Compound	Symmetry	System	Functional	Nuclear quadrupole coupling constant (NQCC) of gallium-69 [MHz]	net unpaired spin inside the atomic Voronoi polyhedron [electrons]
wurtzite gallium(III) nitride	P6_3mc	scandium dopant on a gallium site neighboring a vacancy on the gallium sublattice (ScGa–VGa), charge -1, spin 1, about Cs symmetry, nucleus: Ga with 4 N at 1.92 to 1.95 Å, 1.92 Å from the atom with the most spin, mean of 2 alike	r2SCAN on HSE06 geometries	11.5	-0.007